Q: What does HSE06 give for a fluorine-for-oxygen substitution (F_O) in hexagonal La2O3 (charge 0, spin 1/2, on the O site with 6 La at a mean 2.73 Å, about C3v symmetry, nucleus: La with 6 O at 2.33 to 2.79 Å and 1 F at 2.79 Å, 3.73 Å from the atom with the most spin, mean of 3 alike) (remark: hardly checked against measurements for such a metal; this charge is never the stable one; the defect's images may have set the spin's place; the orbital term is left out, and may be large; the isotropic part lacks core polarization)?
A: The A_iso(¹³⁹La) is -13.3 MHz and the b(¹³⁹La) (A∥ = a_iso + 2b) is 2.69 MHz.